Computed values

hexagonal Ti(0001)/α-Li3N(10-10)
functional: r2SCAN+rVV10
shortest nearest-neighbour distance across the interface: 1.94 Å
interfacial dipole energy: 3.26 eV

α-Th(100)/rock-salt PaAs(100)
functional: r2SCAN+rVV10
ideal work of separation: 1.98 J m⁻²
shortest nearest-neighbour distance across the interface: 2.88 Å
contact potential difference V_CPD: -0.00138 eV

hexagonal WN(0001)/hexagonal Sm(0001)
functional: r2SCAN+rVV10
ideal work of separation: 5.55 J m⁻²
shortest nearest-neighbour distance across the interface: 2.22 Å
contact potential difference V_CPD: 3.99 eV

cubic BaSe(100)/cubic PbTe(100) heterojunction, lattice match 2
functional: r2SCAN+rVV10 with HSE06 band edges
valence-band edge of BaSe above that of PbTe: -0.687 eV
conduction-band edge of BaSe above that of PbTe: 1.60 eV

orthorhombic AlGaN2(110) [wurtzite (10-10)] covered by orthorhombic TiSi(210), lattice match 2
functional: r2SCAN+rVV10 with HSE06 band edges
remark: this method failed a lab check: a barrier's change between two metals on one substrate
barrier height Φ_Bn: 1.86 eV
barrier height Φ_Bp: 2.53 eV

Fm-3m PbS(100) on I41/amd ScVO4(110)
functional: r2SCAN+rVV10
ideal work of separation: 0.336 J m⁻²
shortest nearest-neighbour distance across the interface: 2.81 Å
interfacial dipole energy: -0.666 eV

R-3c Al2O3(0001) on R-3m Ba3P2O8(0001)
functional: r2SCAN+rVV10 with HSE06 band edges
valence-band edge of Al2O3 above that of Ba3P2O8: -0.308 eV
conduction-band edge of Al2O3 above that of Ba3P2O8: 0.829 eV

AlP1−xSbx (x = 0.0625)/GaAs1−xPx (x = 0.125) interface, coherently strained to (001)-oriented GaP
functional: HSE06+SOC
conduction-band edge of GaAs0.875P0.125 above that of AlP0.9375Sb0.0625: 0.651 eV
valence-band edge of AlP0.9375Sb0.0625 above that of GaAs0.875P0.125: -0.829 eV
computed bandgap of AlP0.9375Sb0.0625: 1.74 eV
computed bandgap of GaAs0.875P0.125: 1.56 eV

cubic Ca(111)/cubic LaMg2(111), lattice match 2
functional: r2SCAN+rVV10
ideal work of separation: 1.28 J m⁻²
shortest nearest-neighbour distance across the interface: 3.18 Å
contact potential difference V_CPD: -0.867 eV

cubic CdTe(110) covered by fcc Pt(110)
functional: r2SCAN+rVV10 with HSE06 band edges
remark: this method failed a lab check: a barrier's change between two metals on one substrate
barrier height Φ_Bn: 0.326 eV
barrier height Φ_Bp: 0.965 eV
lab value: Pt on CdTe: Schottky barrier for electrons = 0.76 eV (n-type), Schottky barrier for holes = 0.75 eV (p-type)

cubic NaBr(100)/tetragonal AgGaS2(101)
functional: r2SCAN+rVV10
ideal work of separation: 0.267 J m⁻²
shortest nearest-neighbour distance across the interface: 2.84 Å
interfacial dipole energy: -0.458 eV

R3c LiTaO3(11-20) on Pm-3m LaAlO3(110)
functional: r2SCAN+rVV10
ideal work of separation: 3.05 J m⁻²
shortest nearest-neighbour distance across the interface: 1.88 Å
interfacial dipole energy: 0.571 eV